We ran DFT (PBEsol) on MnVCo6Al4 (I4/mmm) and found that its density of states N(E) averaged over approximately E_F ± 0.4 eV is 0.619 states/eV per atom, its spin polarisation near the Fermi level is 30.56 %, its Hill-averaged shear modulus G_H is 104.3 GPa, its E_VRH is 266.9 GPa, its highest Gamma-point phonon wavenumber of the calculated cell is 385.8 cm-1 and its maximum local spin moment is 2.788 μB.
We ran DFT (PBEsol) on CrAu3 (Pm-3m) and found that its average volume per atom is 17 Å^3/atom.
We ran PET-OMat-S (machine-learned potential) on Sr2Ni2Ru2Si3Ge (C2) (+0.75% biaxial strain in the (001) plane) (remark: without LO-TO splitting) and found that its highest optical phonon frequency at Γ is 401 cm-1.
When GeSb4STe6 (P-3m1) is calculated with TASK, the harmonic mean of the directional hole effective masses is 0.090 m0.
We ran r2SCAN+D3(BJ)-ATM+SOC on Li2AcBSe3S (Cm) and found that its formation energy per atom is -1.4 eV/atom.
We ran r2SCAN meta-GGA on MgCd3HgO5 (P1) (remark: doubtful: the gap is so narrow that the bands may be inverted) and found that its harmonic mean of the directional hole effective masses is 0.244 m0.
We ran HSE06 hybrid DFT on In2Al5P3As4 (R3m) (fixed In2Ga5P3As4 cell) and found that its theoretical smallest valence-to-conduction band gap at the same k-point is 2.299 eV.
When SnSi3 (Pmmn) (-1.5% biaxial strain in the (010) plane) is calculated with HSE06 hybrid DFT (remark: without LO-TO splitting), the highest optical phonon frequency at Γ is 514 cm-1.
When Mg2ScPd3 (P4/mmm) (ε_[110] = -1.5%, uniaxial) is calculated with HSE06 hybrid DFT, the theoretical electronic band gap is 0.0 eV.
We ran rVV10 on LaHI2 (P6_3/mmc) and found that its average volume per atom is 30 Å^3/atom.
When scheelite-type CaMoO4 (I4_1/a) (-2% biaxial strain parallel to (001)) is calculated with r2SCAN meta-GGA, the static dielectric constant κ is 11. Experimentally, unstrained CaMoO4 (scheelite, I41/a) has a static permittivity of 9.5 (ceramic, microwave, 2% Mo excess, sintered at 1000 C).
We ran rev-vdW-DF2 on 2H-WS2 (+1% biaxial strain parallel to (0001)) and found that its strain energy is 3.052 meV atom⁻¹ and its average in-plane normal stress (+ tensile, − compressive) is 2.823 GPa.
When RbNaTeCl6 (P312) (ε_[1-100] = -1.2%, uniaxial) is calculated with DFT (PBEsol), the average volume per atom is 33 Å^3/atom.
We ran DFT (PBEsol) on Al7PAs4Sb2 (R3m) and found that its effective mass of electrons is 0.34 m0.
When Ag4Cl3Br (I-42m) (+1.5% uniaxial strain along [001]) is calculated with DFT (PBEsol), the theoretical electronic band gap is 1.0 eV.
When face-centered cubic Pt (ε_[001] = +2%, uniaxial) is calculated with OFR2, the (ρλ)_ab is 3.517 10⁻¹⁶ Ω m², the ρλ figure of merit for c-axis transport is 3.596 10⁻¹⁶ Ω m², the strain energy is 2.813 meV atom⁻¹ and the uniaxial tensile stress (negative in compression) is 3.092 GPa.